Simulation summary

rhombohedral Hf3La4O12 (#148) / r2SCAN meta-GGA / theoretical band gap: 4.84 eV
TaW (Cmmm), (010) surface, 11.6 Å film / vdW-DF-cx / density of states within about 0.2 eV of the Fermi level: 0.788 states/eV per atom
rock-salt RbH (Fm-3m), neutral Rb vacancy, 32-atom cell, H-rich / SCAN (remark: doubtful: it includes the strain energy of another functional's geometry) / formation energy: 2.70 eV
wurtzite CdSe (#186) / DFT (PBEsol) / lattice constant a: 4.312 Å / lattice constant c: 7.036 Å; vs measured: a = 6.05 Å